Calculations on LuPd2Si2 [I4/mmm] with r2SCAN yield a lattice constant a of 4.081 Å and a lattice constant c of 9.921 Å.
Calculations on Hg3P2Cl2 [P-1] with HSE06+D3 yield a lattice constant a of 4.331 Å, a lattice constant b of 5.776 Å, a lattice constant c of 8.278 Å, a density of 6.294 g/cm³, a mean distance to the nearest neighbour of 2.354 Å and a mean distance from P to its 3 nearest neighbours of 2.352 Å.
Calculations on AgCuHgSiSe4 [I-4] with r2SCAN yield a lattice constant a of 5.868 Å and a lattice constant c of 11.20 Å.
Calculations on Pt_Ir (site 2 of 2) in Mg3IrO6 [R-3] (1 of 4 replaced) with r2SCAN (remark: not the ground state) yield a lattice constant a of 8.585 Å, a lattice constant c of 10.17 Å, a mean distance from the doped site to its 6 nearest neighbours of 1.959 Å and a change in volume per atom of -0.102 %.
With r2SCAN, we obtain for TiRhZn [Cmcm] a lattice constant a of 4.191 Å, a lattice constant b of 8.474 Å, a lattice constant c of 5.037 Å, a density of 8.027 g/cm³, a mean distance to the nearest neighbour of 2.574 Å and a mean distance from Zn to its 12 nearest neighbours of 2.758 Å.
With r2SCAN, we obtain for Zn_In in InCuFe2Se4 [I-42m] (1 of 4 replaced) a lattice constant a of 5.640 Å, a lattice constant c of 11.58 Å, a mean distance from the doped site to its 4 nearest neighbours of 2.458 Å and a change in volume per atom of -1.892 %.
With PBEsol, we obtain for a thin (010)-oriented layer of silver aluminum telluride (~9 Å slab cut parallel to the {110} planes of the cubic parent structure) a lattice constant a of 4.411 Å, a lattice constant b of 6.217 Å, a mean distance to the nearest neighbour of 2.598 Å and a height between the outermost atoms of 6.969 Å.
Calculations on Te_I (site 2 of 2) in EuLaI4 [C2/c] (1 of 16 replaced) with PBEsol yield a lattice constant a of 10.03 Å, a lattice constant b of 14.48 Å, a lattice constant c of 7.402 Å, a mean distance from the doped site to its 4 nearest neighbours of 3.169 Å and a change in volume per atom of -0.170 %.